{"compound": "Nb2WMoS8", "space_group": "Cm, No. 8", "system": "2D sheet, 2L", "method": "optB88-vdW", "electronic density of states near the Fermi level (within about 0.2 eV) [states/eV per atom]": 0.486}